Holes in Rb3(CO3)F (R-3c) was studied in r2SCAN+SOC (remark: The holes are so heavy that they may hop rather than move in bands, which the calculation assumes), where its Seebeck coefficient at 900 K (doping 1e+18 per cm³) equals 787 μV/K, its Seebeck coefficient at 900 K (doping 1e+19 per cm³) equals 589 μV/K, its Seebeck coefficient at 900 K (doping 1e+20 per cm³) equals 390 μV/K and its Seebeck coefficient at 900 K (doping 1e+21 per cm³) equals 186 μV/K. Within r2SCAN+SOC, electrons in Ba3HfTi2O9 (P-3m1) is found to have a Seebeck coefficient at 900 K (doping 1e+18 per cm³) of -768 μV/K, a Seebeck coefficient at 900 K (doping 1e+19 per cm³) of -570 μV/K, a Seebeck coefficient at 900 K (doping 1e+20 per cm³) of -373 μV/K and a Seebeck coefficient at 900 K (doping 1e+21 per cm³) of -181 μV/K. Within HSE06+SOC, electrons in MgHgS2 (P3m1) is found to have a Seebeck coefficient at 900 K (doping 1e+18 per cm³) of -415 μV/K, a Seebeck coefficient at 900 K (doping 1e+19 per cm³) of -225 μV/K and a Seebeck coefficient at 900 K (doping 1e+20 per cm³) of -81 μV/K. Within r2SCAN+SOC, holes in NaLuS2 (R-3m) is found to have a Seebeck coefficient at 900 K (doping 1e+18 per cm³) of 728 μV/K, a Seebeck coefficient at 900 K (doping 1e+19 per cm³) of 530 μV/K, a Seebeck coefficient at 900 K (doping 1e+20 per cm³) of 336 μV/K and a Seebeck coefficient at 900 K (doping 1e+21 per cm³) of 164 μV/K. Within HSE06+SOC, electrons in BaSi2P2 (P42mc) is found to have a Seebeck coefficient at 900 K (doping 1e+18 per cm³) of -695 μV/K, a Seebeck coefficient at 900 K (doping 1e+19 per cm³) of -498 μV/K, a Seebeck coefficient at 900 K (doping 1e+20 per cm³) of -301 μV/K and a Seebeck coefficient at 900 K (doping 1e+21 per cm³) of -114 μV/K. Within HSE06+SOC, p-type transport in CuSc<sub>5</sub>S<sub>8</sub> (F-43m) is found to have a Seebeck coefficient at 900 K (doping 1e+18 per cm³) of 781 μV/K, a Seebeck coefficient at 900 K (doping 1e+19 per cm³) of 582 μV/K, a Seebeck coefficient at 900 K (doping 1e+20 per cm³) of 384 μV/K and a Seebeck coefficient at 900 K (doping 1e+21 per cm³) of 188 μV/K. P-type transport in SrSb<sub>2</sub>F<sub>12</sub> (P-1) was studied in HSE06+SOC (remark: The holes are so heavy that they may hop rather than move in bands, which the calculation assumes), where its Seebeck coefficient at 900 K (doping 1e+18 per cm³) equals 910 μV/K, its Seebeck coefficient at 900 K (doping 1e+19 per cm³) equals 712 μV/K, its Seebeck coefficient at 900 K (doping 1e+20 per cm³) equals 514 μV/K and its Seebeck coefficient at 900 K (doping 1e+21 per cm³) equals 316 μV/K. Within HSE06+SOC, CB electrons in SbS<sub>2</sub> (C2/m) is found to have a Seebeck coefficient at 900 K (doping 1e+18 per cm³) of -640 μV/K, a Seebeck coefficient at 900 K (doping 1e+19 per cm³) of -441 μV/K, a Seebeck coefficient at 900 K (doping 1e+20 per cm³) of -245 μV/K and a Seebeck coefficient at 900 K (doping 1e+21 per cm³) of -88 μV/K.